Computed values

With GGA-PBEsol, we obtain for Zr2IrCo [R-3m] a mean density of states in a window of roughly ±0.4 eV centred on E_F of 0.755 states/eV per atom, an arithmetic mean of the Voigt and Reuss shear moduli of 47.86 GPa, a modulus of elasticity (Hill average) of 132.0 GPa, a C11 of 251.4 GPa, a C12 of 151.0 GPa and a C13 of 143.5 GPa.

With mBEEF, we obtain for Co₃Al₂Si [P4/mmm] (AFM, alternating (100) planes) a mean density of states in a window of roughly ±0.4 eV centred on E_F of 0.314 states/eV per atom and a maximum site-projected spin moment of 0.715 Bohr magnetons.

Calculations on YLu₂Sc₃Pd₆ [Immm] (uniaxial [001] strain of -1%) with r²SCAN yield a mean density of states in a window of roughly ±0.4 eV centred on E_F of 0.598 states/eV per atom, a strain energy E_s of 0.603 meV atom⁻¹ and an applied uniaxial stress (σ > 0 for tension) of -1.020 GPa.

With SCAN, we obtain for Fe₂Ru₉Au [P4/mmm] (remark: doubtful) a mean density of states in a window of roughly ±0.4 eV centred on E_F of 1.002 states/eV per atom, a spin polarization ratio near the Fermi energy of 3.00 % and a maximum site-projected spin moment of 2.716 Bohr magnetons.

Calculations on Zr6CN5 [C2/m] (+2% uniaxial strain along [010]) with revTPSS yield a mean density of states in a window of roughly ±0.4 eV centred on E_F of 0.287 states/eV per atom.

Calculations on C10H4P2S2 [P21/c] with LDA (remark: doubtful: the k-mesh, or the interpolation on it, may be too coarse) yield a mean density of states in a window of roughly ±0.4 eV centred on E_F of 0.123 states/eV per atom.

Calculations on Ti₄CoNiAl₅ [Pm] (-2% (010) biaxial strain) with LDA yield a mean density of states in a window of roughly ±0.4 eV centred on E_F of 0.609 states/eV per atom.

Calculations on VPt₂S₂Se₄ [P-3m1] (AFM, alternating (0001) planes) with r2SCAN+D3(BJ) yield a mean density of states in a window of roughly ±0.4 eV centred on E_F of 0.428 states/eV per atom, a maximum site-projected spin moment of 1.619 Bohr magnetons and a relative energy vs. FM start of -1.05 meV per V atom.